Compound & Case & Method & Remark & Final-state energy on the reaction path, measured from the unreacted neutral dangling bond and isolated H2 [eV] \\
\hline
Si dangling bond backed by C_2O in the interface region of SiO2 on the 3C-SiC(001) substrate & 0.8 Å into the 3C-SiC from interface 1, total charge 0, reaction: Si• + H2 → Si-H + H & RPBE & one path at one site in one model; the products have a lower arrangement; the same calculation in HSE06 missed its lab check & 1.88 \\